DFT results

Ni₂Si (Pnma, no. 62), temperature: 1200
functional: PET-MAD, by classical dynamics at 300 K
linear thermal expansivity at 300 K by molecular dynamics using a universal machine-learned force field: 16.1 10⁻⁶/K

YCrO₃ (Pnma, no. 62), (121) slab
functional: r²SCAN
molecular adsorption energy of CH₄ with the functional used: -0.20 eV

CuCdAlS₃ (C222₁, no. 20)
functional: r²SCAN, without spin-orbit coupling, over all directions
CBM effective mass: 0.22 m₀

perovskite MnVO₃ (Pnma, no. 62), (100) slab
functional: r²SCAN+U
remark: with the H2O split
adsorption energy for H₂O bound to a cationic metal or metalloid centre: -1.46 eV
CO adsorption energy minus H₂O adsorption energy on a metal/metalloid cation: 1.00 eV

CuGa2AsS2 (I-4m2)
functional: HSE06 with spin-orbit coupling where it matters, averaged at 300 K, over all directions
HSE06 mean hole effective mass m_h*: 0.67 m₀

Cu₂SeBr (I4̄2d, no. 122), (110) slab
functional: r²SCAN+rVV10
workfunction: 5.68 eV

Ti8GeSi7 (P-1)
functional: OFR2
E_f: -0.74 eV per atom

Cu2GaBS4 (I-4), neutral Cu vacancy, Cu-rich
functional: r²SCAN
formation enthalpy: 0.55 eV

WTe4Cl6 (C2/c)
functional: r²SCAN+rVV10
elongation of the equilibrium crystal shape: 1.3
equilibrium morphology flatness: 1.08
area fraction of the dominant facet family in the Wulff shape: 25 %
weighted surface energy of the Wulff shape: 0.18 J/m2
nanoparticle formation energy (size 5 nm): -0.664 eV per atom
Wadell sphericity of the Wulff polyhedron: 0.92

TmAcO3 (Pnma)
functional: r²SCAN
remark: 4f moments left out
magnetic moment: 0.00 Bohr magnetons per atom

La₄Pt₃Te (Cmcm, no. 63), (010) slab
functional: r²SCAN
surface energy per unit area: 0.25 J/m2

Ba₂₄Si₇O₃₆(PO₄) (I4̄m2, no. 119), (100) slab
functional: r²SCAN
surface energy per unit area: 0.88 J/m2

Mg₂ZnO₃ (Cmcm, no. 63)
functional: HSE
E_f: -2.33 eV per atom

layered perovskite Ca₃Ti₂O₇, V_Ti×
functional: r²SCAN
change in net magnetic moment per vacancy: 0.00 μB

K₂CuNbS₄ (Fddd, no. 70)
functional: r²SCAN
computed E_g: 2.21 eV

Sc3HfSi8 (Pmm2)
functional: r²SCAN
computed E_g: 0.00 eV

Mg36MoIr17 (P4/mmm)
functional: r²SCAN
calculated density: 7.82 g/cm^3
E_hull (compound itself excluded from the hull): 59 meV atom⁻¹
cohesive energy: 3.79 eV per atom
N(E_F): 0.32 per eV per atom

Co₄RuAl (C2/m, no. 12)
functional: r²SCAN
magnetic moment: 1.41 Bohr magnetons per atom

V₂RuGe (F4̄3m, no. 216), (111) slab
functional: r²SCAN
surface energy per unit area: 2.06 J/m2

ordered Hf₁.₈₇₅Zr₀.₁₂₅CN (P1, no. 1), (101̄) slab
functional: r²SCAN
surface energy per unit area: 2.70 J/m2

BaMg₂V₂O₈ (I4₁/acd, no. 142)
functional: r²SCAN+U
calculated density: 4.24 g/cm^3
E_hull (compound itself excluded from the hull): -22 meV atom⁻¹

Th3Ni (Cmcm)
functional: r²SCAN+rVV10
calculated density: 11.84 g/cm^3
E_hull (compound itself excluded from the hull): -7 meV atom⁻¹
cohesive energy: 6.21 eV per atom
N(E_F): 0.95 per eV per atom

UGeTe₄ (Cmc2₁, no. 36)
functional: r²SCAN+rVV10
E_f: -0.53 eV per atom

NiGeSb (Pbca, no. 61), (011) slab, NM calculation
functional: r²SCAN+rVV10
workfunction: 4.74 eV

Mg₃Te₂Se (Cmc2₁, no. 36), (100) slab
functional: r²SCAN+rVV10
E_vac − E_VBM: 6.35 eV

Sb(SeO₄)F₃ (P2₁2₁2₁, no. 19)
functional: HSE06+D3
E_f: -1.32 eV per atom

La₅Pb₃ (P6₃/mcm, no. 193), (101̄2) slab
functional: DFT-LDA
workfunction: 3.35 eV

La3Ni6Ga2 (Im-3m)
functional: r²SCAN
E_f: -0.40 eV per atom

Ag₂SiF₆ (P3̄m1, no. 164)
functional: r²SCAN+rVV10
magnetic moment: 0.00 Bohr magnetons per atom

AgCu₂AsTe₄ (I4̄, no. 82)
functional: r²SCAN+rVV10
modulus of rigidity: 16 GPa
E: 43 GPa

YMn₂Si₂ (I4/mmm, no. 139)
functional: r²SCAN
E_f: -0.63 eV per atom

Nd3BiO6 (R-3)
functional: r²SCAN
calculated density: 7.10 g/cm^3
E_hull (compound itself excluded from the hull): 58 meV atom⁻¹